First-principles data

compound & space group & case & theory & result \\
\hline
(100) Hf2NbCN2 surface & I4mm & film 9.5 angstroms in thickness & r2SCAN & mean distance to the nearest neighbour 2.157 Å; distance between the film's outermost nuclei 8.012 Å; shortest distance between two atoms 2.016 Å \\
(010) intermetallic CrPt5 surface & Cmmm & film 17.5 angstroms in thickness & HSE06 & theoretical band gap 0.0 eV \\